Simulation summary

Task: estimate the PBEsol result for the (010) surface of HfO2 [P21212] (5.1 Å film).
Answer: surface energy 2.47 J/m2

Task: estimate the PBE result for InGaAs2 [P3m1].
Answer: volume 26.6 Å³/atom

Q: What does PBE give for the (11-20) surface of GaAl2P3 [P3m1] (3.9 Å film)?
A: The ionization potential is 5.89 eV.

Task: estimate the PET-MAD-S 1.6 (machine-learned potential) result for a neutral Te vacancy (site 1 of 3) in NbSeTe [Cm] (27-atom cell, from the pure elements) (remark: doubtful: it includes the strain energy of another functional's geometry).
Answer: formation energy 1.97 eV

Task: estimate the PBEsol result for a (100) film of Mo2SiGe (about 10 Å thick, with Nb for the outermost Mo).
Answer: work function 4.05 eV

Q: What does LDA give for neutral Zr on the Ti site (site 1 of 2) in Ti₃ZrO₈ [Cmmm, #65] (48-atom supercell, elemental reference states)?
A: The formation energy is -0.86 eV.

Task: estimate the rSCAN result for a sheet of 1T-TiSe₂ [P-3m1, #164] (layer number N = 1).
Answer: work function 5.48 eV

Q: What does PBE give for Zr-site Ta (site 2 of 3) in Zr₃HfCN₃ [R3m, #160] (site fraction 1/12)?
A: The substitution energy is 1.06 eV.

Task: estimate the rev-vdW-DF2 result for MnCdCl₄ [C2/m, #12].
Answer: volume 23.7 Å³/atom

Q: What does r2SCAN give for ZnMgO₂ [P4/mmm, #123]?
A: The lattice constant a is 2.999 Å, the lattice constant c is 4.235 Å, the density is 5.305 g/cm³, the mean distance to the nearest neighbour is 2.117 Å and the shortest distance between two atoms is 2.117 Å.

Task: estimate the r2SCAN result for the (100) surface of WTaO4 [P-421m] (5.0 Å film) (remark: doubtful: it includes the strain energy of another functional's geometry).
Answer: surface energy 1.60 J/m2

Q: What does SevenNet-0 (machine-learned potential) give for Nb₂CrCN₂ [Imm2, #44]?
A: The formation energy is -0.63 eV/atom.